Computed values

HISS run on CuLaO3 [Pbcm], (010) surface, 12.6 Å slab finished: theoretical bandgap energy = 2.66 eV
SG4 run on NiPt2Ta [Pmmn], (100) surface, 4.4 Å slab finished: theoretical bandgap energy = 0.00 eV
PBEsol run on Ge4Hf2Ti3 [P2_1/c] finished: theoretical bandgap energy = 0.00 eV
GW (G0W0@r2SCAN) run on Ba3MoO6 [R-3] finished: theoretical bandgap energy = 3.90 eV
HSE06 run on CePPd [P6_3/mmc] finished: theoretical bandgap energy = 0.00 eV
HSE06 run on Hf2N3Ti2 [C2/m], (001) surface, 15.2 Å slab finished: theoretical bandgap energy = 0.00 eV
r2SCAN+SOC run on Ag2Ca3Zn [P4/mmm], (101) surface, 3.4 Å slab finished: theoretical bandgap energy = 0.00 eV
PBEsol run on GaNaSi [P6_3/mmc], (11-20) surface, 4.1 Å slab finished: theoretical bandgap energy = 0.61 eV